Calculated properties

| formula | space group | case | method | mean phonon thermal conductivity at room temperature from ML-potential Boltzmann transport with mass substitution on one element [W/m-K] | κ_L along the highest-κ_L direction with one element's mass modified (BTE, MLIP, 300 K) [W/m-K] | smallest principal value of the MLIP-based BTE lattice thermal conductivity tensor at room temperature with the mass of one element artificially altered [W/m-K] | ratio of maximum to minimum directional lattice thermal conductivity at room temperature from the Boltzmann transport equation with a machine learning potential and a modified atomic mass for one element | MLIP-BTE mean phonon thermal conductivity κ_ph at room temperature with no isotopic disorder and the atomic mass of one element replaced [W/m-K] | average fractional linewidth Γ/ω at room temperature from the ML-potential phonon BTE with a fictitious mass for one atomic species [%] |
|---|---|---|---|---|---|---|---|---|---|
| monoclinic ScNaSi2O6 | C2/c | temperature: 300, mass of: Sc, mass: 91.2 | Boltzmann equation in PET-MAD, on a structure that the potential relaxed and DFT didn't, with Sc's mass set to 91.2 | 5.07 | 6.96 | 4.06 | 1.71 | 5.08 | 2.02 |
| spinel Sc2MgTe4 | - | temperature: 300, mass of: Te, mass: 38.0 | Boltzmann equation in PET-MAD, on a structure that the potential relaxed and DFT didn't, with Te's mass set to 38 | 6.06 | 6.06 | 6.06 | 1.00 | 6.10 | 1.24 |
| tetragonal magnesium cadmium telluride (MgCd4Te5) | I-4m2 | temperature: 300, mass of: Cd, mass: 200.6 | Boltzmann equation in PET-MAD, on a structure that the potential relaxed and DFT didn't, with Cd's mass set to 200.6 | 2.92 | 3.03 | 2.70 | 1.12 | 2.97 | 1.90 |
| cubic actinium phosphide | Fm-3m | temperature: 300, mass of: P, mass: 74.9 | Boltzmann equation in PET-OMat, on a structure that the potential relaxed and DFT didn't, with P's mass set to 74.9 | 9.39 | 9.39 | 9.39 | 1.00 | 9.39 | 1.00 |
| rhombohedral yttrium tungsten oxide (Y6WO12) | R-3 | temperature: 300, mass of: Y, mass: 139.0 | Boltzmann equation in PET-MAD, on a structure that the potential relaxed and DFT didn't, with Y's mass set to 139 | 3.89 | 5.46 | 3.10 | 1.76 | 3.89 | 2.60 |
| NdNbO4 | I41/a | temperature: 300, grain: 20, mass of: Nd, mass: 244.0 | Boltzmann equation in PET-OMat, on a structure that the potential relaxed and DFT didn't, with Nd's mass set to 244 | 3.60 | 3.95 | 2.91 | 1.35 | 3.62 | 2.68 |
| orthorhombic magnesium indium oxide | Imma | temperature: 300, mass of: In, mass: 96.0 | Boltzmann equation in PET-MAD, on a structure that the potential relaxed and DFT didn't, with In's mass set to 96 | 19.00 | 21.61 | 16.89 | 1.28 | 19.11 | 1.23 |
| rhombohedral scandium indium telluride (ScInTe3) | R3m | temperature: 300, mass of: Sc, mass: 114.8 | Boltzmann equation in PET-MAD, on a structure that the potential relaxed and DFT didn't, with Sc's mass set to 114.8 | 3.45 | 4.64 | 1.08 | 4.30 | 3.48 | 1.39 |
| cubic magnesium orthogermanate | Fd-3m | temperature: 300, mass of: Mg, mass: 58.7 | Boltzmann equation in PET-OMat, on a structure that the potential relaxed and DFT didn't, with Mg's mass set to 58.7 | 24.51 | 24.51 | 24.51 | 1.00 | 25.59 | 1.30 |
| trigonal Y2CO2N2 | P-3m1 | temperature: 300, mass of: Y, mass: 178.5 | Boltzmann equation in PET-MAD, on a structure that the potential relaxed and DFT didn't, with Y's mass set to 178.5 | 8.77 | 9.91 | 6.49 | 1.53 | 8.79 | 2.08 |
| rhombohedral magnesium metagermanate | R-3 | temperature: 300, mass of: Mg, mass: 65.4 | Boltzmann equation in PET-MAD, on a structure that the potential relaxed and DFT didn't, with Mg's mass set to 65.4 | 15.06 | 15.75 | 13.68 | 1.15 | 15.56 | 1.33 |
| tetragonal cadmium beryllium selenide (Cd4BeSe5) | I-4 | temperature: 300, mass of: Cd, mass: 200.6 | Boltzmann equation in PET-MAD, on a structure that the potential relaxed and DFT didn't, with Cd's mass set to 200.6 | 3.60 | 3.63 | 3.53 | 1.03 | 3.69 | 1.40 |